Within DFT-HSE06, the $\mathrm{Zn_{Si}}$-$\mathrm{As_{Si}}$ complex in Si (net spin 1 μB at charge 0 and 0 μB at charge -1) is found to have an acceptor ionization energy (0/−) of 0.32 eV and a (0/−) charge transition level below the CBM of 0.82 eV.